DFT results

the reaction Ru(C2H5)Cp(CO)2* → Ru(CH3CH)Cp(CO)2* + H* on Ru(0001) precovered with 3.8 NH per nm² (1.59 nm² cell) was studied in optB88-vdW//rev-vdW-DF2 (remark: the same calculation in rev-vdW-DF2 missed its lab check on clean surfaces' barriers), where its activation barrier from the adsorbed reactant equals 0.74 eV, its energy of the transition state relative to the gas-phase reactant equals -1.51 eV and its energy of the transition state less that on the clean surface, both relative to the gas equals 0.79 eV.
the dissociation of SiI3CH3* into SiI2CH3* and I* on Si-terminated hexagonal MoSi2(10-11) was studied in rev-vdW-DF2 (remark: this method missed its lab check; the surface itself rearranges), where its activation barrier from the adsorbed reactant equals 0.30 eV and its energy of the transition state relative to the gas-phase reactant equals -0.41 eV.
Within RPBE//rev-vdW-DF2, the reaction PF2O* → PF2* + O* on Rh(111) is found to have an activation barrier from the adsorbed reactant of 1.60 eV.
the reaction MoOF2* → MoF2* + O* on Mo(110) was studied in optB88-vdW//rev-vdW-DF2 (remark: the same calculation in rev-vdW-DF2 missed its lab check; the saddle has no imaginary mode on a rigid slab; the barrier may be too low, as DFT didn't follow the whole path), where its activation barrier from the adsorbed reactant equals 0.22 eV.